Computed values

- InGaZnO4 (amorphous), H atom (neighbours Zn at 1.66 Å (which has 3 O), Ga at 1.71 Å (3 O); nearest O at 2.44 and 2.48 Å) at an O vacancy with one H 2.4 Å away (charge -1; as H on metal; the missing O was bonded to 3 In and 1 Ga; the metals nearest to the vacant site are Ga at 1.4 Å, In at 1.9 Å, In at 2.1 Å, In at 2.5 Å and Ga at 3.4 Å): r2SCAN (remark: such values missed their lab check, which had only other elements; a learned potential made the glass; it may ionize in a larger cell; metals trap two of the electrons, and in HSE06 such forms are almost never as stable as charge +1) NQCC C_Q for ²H 0.088 MHz, asymmetry parameter η of the electric field gradient tensor 0.05
- bilayer of GaSe-type Ga2SSe (Se-Ga-Ga-S from the bottom) on SnS2 midway between AbC AbbA and AbC BccB stacking, registry given bottom first, anions in caps, strained to a shared lattice constant a: optB86b-vdW (remark: not checked against measurements; sensitive to the choice of valence shells) energy relative to AbC AbbA stacking 16.95 meV per unit cell, interlayer separation measured between the facing planes of atoms 3.218 angstrom
- 3C-carborundum [No. 216], Sc atom occupying a Si lattice site, 3C polytype, charge 0, spin 1/2, about C3v symmetry, nucleus: Si with 4 C at 1.84 to 1.90 Å, 3.86 Å from the atom with the most spin, mean of 6 alike: r2SCAN on HSE06 geometries net spin within the atom's Voronoi cell 0.000 electrons
- a-InGaZnO (In:Ga:Zn = 3:1:1), In atom (bonded to 5 O; to 6 O without the defect; 2.76 Å from the defect) at an O vacancy (charge +2; the missing O was bonded to 4 In; nearest metals In at 2.2 Å, In at 2.4 Å, In at 2.5 Å, In at 2.8 Å and Zn at 3.3 Å): LAK on r2SCAN geometries (remark: such values missed their lab check, which had only other elements; a learned potential made the glass; includes a lasting rearrangement of the glass) nuclear quadrupole interaction constant C_Q(¹¹⁵In) 302 MHz
- a-InGaZnO (In:Ga:Zn = 5:1:3), O atom (bonded to 1 In, 1 Ga and 2 Zn at 1.90 to 2.22 Å), defect-free quenched configuration #6: r2SCAN with semicore states (remark: such values missed their lab check; a learned potential made the glass) ¹⁷O QCC (C_Q) 2.29 MHz
- the aqueous cleavage of the Si-Ge bond of SiH2(GeH3)-GeH3 (a cluster model of SiGe) by OH⁻, 4 further explicit waters, etchant at 1 mol/L, associative path: PBE0-D3(BJ)/SMD//B3LYP-D4 (remark: this method missed its lab check; the change with temperature is unreliable; ωB97M-V's barriers for Ge and SiGe are far above those from measured etch rates) log10 k (Eyring, per bond, k in s⁻¹, 80 °C, 1 M etchant) 3.3
- Al7 Ga1 N8 [No. 8], Pt atom occupying a Ga lattice site, ordered alloy, under the most favorable growth conditions for the defect, Δμ_Pt = -1.36 eV and Δμ_Ga = -0.27 eV relative to the elemental phases: r2SCAN with HSE06 band edges (remark: an unsure finite-size correction; not checked against measurements) defect formation energy ΔHD,q (q = +3, EF = EV) 4.36 eV, defect formation energy ΔHD,q (q = -3, EF = EV) 17.92 eV
- α-cristobalite SiO2(101) with 4.9 single silanols per nm², surface O atom (bonded to Si, and to Sn of the adsorbate; 0.3 Å below the adsorbate-free surface's top heavy atom) beside the adsorbed product of the step O-SnCl* + Sb(SiMe3)3 → O-Sn(Sb(SiMe3)2)* + SiMe3Cl (earlier: SnCl2 binds at O-H and loses Cl as HCl), coverage 0.61 per nm²: r2SCAN ΔSCF on r2SCAN+rVV10 geometries (remark: its lab check passed, but had no case like this; the product may have lower forms) initial-state part of BE(O 1s) − BE(substrate O 1s) -1.11 eV
- C2H5 adsorbed on Ir(111) precovered with 1.9 (MeCp) per nm², 1.61 nm² cell: r2SCAN+rVV10//rev-vdW-DF2 (remark: the same calculation in rev-vdW-DF2 missed its lab check on clean surfaces; the clean surface's cell may differ in width) change in adsorption energy relative to the clean surface (positive = weaker binding) 0.10 eV
- interstitial O near the interface of Al2O3 on 4H-SiC(0001), 5.0 Å into the 4H-SiC from interface 2, the C face, (000-1), of 4H-SiC against Al2O3, bonded to 1 C + 2 Si at charge +2, bonded to 3 Si at charge -2, Fermi level at the VBM of 4H-SiC, against O2 molecules: HSE06 (remark: one site in one model; involves a charge that breaks a bond of the interface's own; not checked against measurements) formation energy of the -1 charge state 3.22 eV
- bare (110)-oriented tantalum surface, ordered monolayer of the thiol C18H38S (R-SH → RS* + ½ H2, R = octadecyl), surface density 3.72 molecules per nm², 2 in each cell: rev-vdW-DF2 (remark: not checked against measurements) ΔE_rxn per molecule (vs uncoated surface + gas, negative if favourable) -4.30 eV, SAM formation energy per area vs the unfunctionalized surface and gas-phase precursor (favorable when negative) -16.0 eV/nm², φ (uncoated substrate) 4.99 eV
- second transition state in the aqueous cleavage of the Zr-O bond of Zr(OSiH3)2(OH)-OSiH3 (a cluster model of a silicate of Zr) by HF with H3O⁺, 3 further explicit waters, etchant at 1 mol/L, its parts already together, a path on which the metal first binds the new group; at this point: 2 H transfers: B3LYP-D4/C-PCM r(Zr–O_leaving) 2.008 angstrom, unsigned wavenumber of the imaginary mode 35 cm^-1